C14H9Cl2NO5 (P-1); r²SCAN+rVV10; electron mass 16° off the a-axis: 19 m₀; effective electron mass at 10° to the [10−1] direction: 46 m₀
AgHg(SO4)2 (#12); DFT-r2SCAN; electron effective mass along b: 2.6 m₀; effective electron mass at 19° to the [101] direction: 17 m₀; effective electron mass at 11° to the [10−1] direction: 33 m₀
PbMgF4 (#36); DFT-r2SCAN; c-axis electron effective mass: 0.72 m₀; me*[100]: 0.87 m₀; electron effective mass along b: 0.90 m₀
Cs2In6Ge3Te14 (#164); r²SCAN+rVV10; electron effective mass in the ab plane: 0.21 m₀; c-axis electron effective mass: 4.3 m₀
wurtzstannite Cu2MnGeSe4; DFT-r2SCAN; c-axis electron effective mass: 0.18 m₀; me*[100]: 0.21 m₀; electron effective mass along b: 0.25 m₀
Ba2LaBiO6 (#14); DFT-r2SCAN; electron effective mass at 10° from the normal to the ab plane: 0.47 m₀; electron effective mass perpendicular to that direction: 0.57 m₀
defect chalcopyrite CdAl2S4 (#82); DFT-r2SCAN; electron effective mass in the ab plane: 0.27 m₀; c-axis electron effective mass: 0.39 m₀
Sr2NpMoO6 (#14); r²SCAN+U; electron eff. mass (3° off the (100) normal): 11 m₀; electron mass 3° off the c-axis: 11 m₀; electron effective mass along b: 13 m₀
Mg2HgTe3 (#9); r²SCAN+rVV10; effective electron mass at 2° to the [101] direction: 0.17 m₀; electron effective mass along b: 0.19 m₀; effective electron mass at 2° to the [10−1] direction: 0.20 m₀
InGeO3 (#15); DFT-r2SCAN; electron effective mass along b: 1.8 m₀; c-axis electron effective mass: 2.0 m₀; effective electron mass along a*: 5.4 m₀
CaMg14CrO16 (#47); r²SCAN+U; me*[100]: 0.46 m₀; c-axis electron effective mass: 0.68 m₀; electron effective mass along b: 1.1 m₀
BeSO4·4H2O (#120); r²SCAN+rVV10; electron effective mass in the ab plane: 0.56 m₀; c-axis electron effective mass: 0.57 m₀